First-principles data

1. Mg3RhGa2 (Immm): r2SCAN+rVV10 mean atomic volume 18 Å³ per atom